{"formula": "amorphous InGaZnO_x (In/Ga/Zn molar ratio 2/1/2)", "case": "O atom (bonded to 2 In and 1 Zn; 3.95 Å from the defect) at interstitial H (charge +1; as a hydroxyl; nearest metals In at 2.5 Å, In at 2.7 Å, In at 2.8 Å, Zn at 2.8 Å and In at 2.9 Å)", "xc": "HSE06 on r2SCAN geometries", "remark": "such values missed their lab check; a learned potential made the glass; includes a lasting rearrangement of the glass; the sign means little, as η is near 1", "¹⁷O quadrupole coupling C_Q (eQV_zz/h) [MHz]": -5.97}
{"formula": "amorphous In-Ga-Zn oxide (In:Ga:Zn = 4:2:3)", "case": "O atom (bonded to 2 In and 2 Zn at 1.98 to 2.25 Å), defect-free, quenched sample 6", "xc": "LAK on r2SCAN geometries", "remark": "such values missed their lab check; a learned potential made the glass", "¹⁷O quadrupole coupling C_Q (eQV_zz/h) [MHz]": 2.26}
{"formula": "InGaZnO4 (amorphous)", "case": "O atom (bonded to 1 In, 1 Ga and 2 Zn; 3.03 Å from the defect) at an O vacancy (charge 0; the missing O was bonded to 1 In, 1 Ga and 1 Zn; nearest metals In at 1.6 Å, Ga at 1.6 Å, Zn at 2.7 Å, Zn at 3.1 Å and Ga at 3.4 Å)", "xc": "HSE06 on r2SCAN geometries", "remark": "such values missed their lab check; a learned potential made the glass", "¹⁷O quadrupole coupling C_Q (eQV_zz/h) [MHz]": 2.07}
{"formula": "amorphous InGaZnO_x (In/Ga/Zn molar ratio 1/3/2)", "case": "O atom (neighbours Ga at 1.84 Å (which has 4 O), Zn at 1.88 Å (4 O), Ga at 1.91 Å (5 O); 3.22 Å from the defect) at interstitial H (charge -1; as H on metal; nearest metals Zn at 1.9 Å, In at 1.9 Å, Ga at 2.6 Å, In at 2.8 Å and Zn at 2.8 Å)", "xc": "r²SCAN", "remark": "such values missed their lab check; a learned potential made the glass; usually not the lowest form at this charge; includes a lasting rearrangement of the glass", "¹⁷O quadrupole coupling C_Q (eQV_zz/h) [MHz]": 5.22, "EFG tensor asymmetry": 0.53}
{"formula": "amorphous InGaZnO_x (In/Ga/Zn molar ratio 3/1/1)", "case": "O atom (bonded to 4 In at 2.12 to 2.29 Å), no defects, quench #3", "xc": "HSE06 on r2SCAN geometries", "remark": "such values missed their lab check; a learned potential made the glass", "¹⁷O quadrupole coupling C_Q (eQV_zz/h) [MHz]": 3.02}
{"formula": "amorphous InGaZnO_x (In/Ga/Zn molar ratio 1/3/6)", "case": "O atom (bonded to 1 In, 1 Ga and 2 Zn; 3.17 Å from the defect) at an O vacancy holding two H (charge 0; as two H on metals; the missing O was bonded to 1 Ga and 3 Zn; nearest metals Zn at 2.0 Å, Zn at 2.1 Å, Ga at 2.6 Å, Zn at 2.8 Å and Zn at 3.3 Å)", "xc": "HSE06 on r2SCAN geometries", "remark": "such values missed their lab check; a learned potential made the glass", "¹⁷O quadrupole coupling C_Q (eQV_zz/h) [MHz]": -3.28}
{"formula": "amorphous InGaZnO_x (In/Ga/Zn molar ratio 2/2/1)", "case": "O atom (bonded to 2 In, 1 Ga and 1 Zn at 1.94 to 2.24 Å) (the highest in coupling of 3 such), no defects, quench #1", "xc": "LAK on r2SCAN geometries", "remark": "such values missed their lab check; a learned potential made the glass", "¹⁷O quadrupole coupling C_Q (eQV_zz/h) [MHz]": 2.64}
{"formula": "amorphous In-Ga-Zn oxide (In:Ga:Zn = 5:1:6)", "case": "O atom (neighbours Ga at 1.88 Å (which has 4 O), In at 2.11 Å (5 O), In at 2.25 Å (6 O); 3.24 Å from the defect) at an O vacancy holding one H (charge -1; as H on metal; the missing O was bonded to 2 In and 2 Zn; nearest metals Zn at 2.0 Å, Zn at 2.1 Å, In at 2.1 Å, In at 2.3 Å and In at 3.7 Å)", "xc": "HSE06 on r2SCAN geometries", "remark": "such values missed their lab check; a learned potential made the glass; metals trap two of the electrons, and in HSE06 such forms are almost never as stable as charge +1; includes a lasting rearrangement of the glass", "¹⁷O quadrupole coupling C_Q (eQV_zz/h) [MHz]": 2.59, "EFG tensor asymmetry": 0.70}
{"formula": "non-crystalline Ga-Zn oxide of metal composition Ga:Zn = 5:1", "case": "O atom (of a hydroxyl; neighbours Ga at 1.84 Å (which has 4 O), Ga at 1.89 Å (5 O); H at 1.044 Å; 1.04 Å from the defect) at interstitial H (charge +1; as a hydroxyl; nearest metals Ga at 2.3 Å, Ga at 2.4 Å, Zn at 2.4 Å, Ga at 2.7 Å and Ga at 2.8 Å)", "xc": "HSE06 on r2SCAN geometries", "remark": "such values missed their lab check; a learned potential made the glass", "¹⁷O quadrupole coupling C_Q (eQV_zz/h) [MHz]": 4.39, "EFG tensor asymmetry": 0.31}
{"formula": "amorphous Ga-Zn oxide (Ga:Zn = 2:1)", "case": "O atom (bonded to 2 Ga and 1 Zn at 1.81 to 2.04 Å), defect-free, quenched sample 1", "xc": "r2SCAN with semicore states", "remark": "such values missed their lab check; a learned potential made the glass; the sign means little, as η is near 1", "¹⁷O quadrupole coupling C_Q (eQV_zz/h) [MHz]": -5.36}
{"formula": "Ga2O3 (amorphous)", "case": "O atom (bonded to 4 Ga at 1.90 to 2.01 Å), no defects, quench #2", "xc": "LAK on r2SCAN geometries", "remark": "such values missed their lab check; a learned potential made the glass", "¹⁷O quadrupole coupling C_Q (eQV_zz/h) [MHz]": -0.70}
{"formula": "amorphous InGaZnO_x (In/Ga/Zn molar ratio 4/1/1)", "case": "O atom (bonded to 3 In and 1 Zn at 1.96 to 2.25 Å), no defects, quench #4", "xc": "r²SCAN", "remark": "such values missed their lab check; a learned potential made the glass", "¹⁷O quadrupole coupling C_Q (eQV_zz/h) [MHz]": 4.50, "EFG tensor asymmetry": 0.45}
{"formula": "amorphous InGaZnO_x (In/Ga/Zn molar ratio 2/1/1)", "case": "O atom (bonded to 3 In and 1 Ga; 3.33 Å from the defect) at interstitial H (charge +1; as a hydroxyl; nearest metals Ga at 2.5 Å, In at 2.6 Å, In at 2.6 Å, Zn at 2.8 Å and In at 2.9 Å)", "xc": "HSE06 on r2SCAN geometries", "remark": "such values missed their lab check; a learned potential made the glass; the sign means little, as η is near 1", "¹⁷O quadrupole coupling C_Q (eQV_zz/h) [MHz]": 2.23}
{"formula": "amorphous In-Ga-Zn oxide (In:Ga:Zn = 5:1:3)", "case": "O atom (bonded to 2 In and 2 Zn; 3.59 Å from the defect) at an O vacancy holding one H (charge +1; as H on metal; the missing O was bonded to 3 In and 1 Zn; nearest metals In at 2.0 Å, In at 2.4 Å, In at 2.5 Å, Zn at 2.9 Å and In at 3.4 Å)", "xc": "LAK on r2SCAN geometries", "remark": "such values missed their lab check; a learned potential made the glass; the structure isn't a minimum in HSE06", "¹⁷O quadrupole coupling C_Q (eQV_zz/h) [MHz]": 2.33}
{"formula": "non-crystalline Ga-Zn oxide of metal composition Ga:Zn = 1:2", "case": "O atom (bonded to 4 Zn; 3.27 Å from the defect) at an O vacancy (charge 0; the missing O was bonded to 2 Ga and 1 Zn; nearest metals Ga at 1.5 Å, Ga at 1.6 Å, Zn at 2.0 Å, Zn at 2.7 Å and Zn at 3.6 Å)", "xc": "r²SCAN", "remark": "such values missed their lab check; a learned potential made the glass", "¹⁷O quadrupole coupling C_Q (eQV_zz/h) [MHz]": 3.89, "EFG tensor asymmetry": 0.32}
{"formula": "amorphous In-Ga-Zn oxide (In:Ga:Zn = 1:2:1)", "case": "O atom (bonded to 2 In and 1 Ga at 1.81 to 2.11 Å), defect-free, quenched sample 4", "xc": "r2SCAN with semicore states", "remark": "such values missed their lab check; a learned potential made the glass", "¹⁷O quadrupole coupling C_Q (eQV_zz/h) [MHz]": 4.53}